Formula; Symmetry; Method; Result
Pb3In2Cl8; C2/m; r²SCAN+rVV10; "V_zz(In) -0.76 ×10²¹ V/m²; EFG asymmetry parameter η at the In site 0.45; magnitude of e²qQ/h at the In site 14.1 MHz; highest nuclear quadrupole resonance frequency of indium 2.32 MHz"
RbBeP; Pnma, no. 62; r²SCAN+rVV10; "V_zz(Rb) 3.07 ×10²¹ V/m²; EFG asymmetry parameter η at the Rb site 0.45; magnitude of e²qQ/h at the Rb site 9.90 MHz; highest nuclear quadrupole resonance frequency of rubidium 5.12 MHz; V_zz(Be) 0.90 ×10²¹ V/m²; EFG asymmetry parameter η at the Be site 0.22"